Calculated properties

Task: estimate the DFT (r2SCAN) result for PbSi3 (#10).
Answer: mean distance from the Pb site to its 4 nearest neighbours 2.679 Å

Q: What does DFT (r2SCAN) give for Pb3Ge5 (#6)?
A: The mean distance from the Pb site to its 4 nearest neighbours is 2.977 Å.

Task: estimate the DFT-PBE result for Sn5Ge3Pb2 (#8).
Answer: mean distance from the Pb site to its 4 nearest neighbours 2.875 Å

Q: What does DFT (LDA) give for Pb2ZnS2Se (Cm)?
A: The mean distance from the Pb site to its 4 nearest neighbours is 2.888 Å.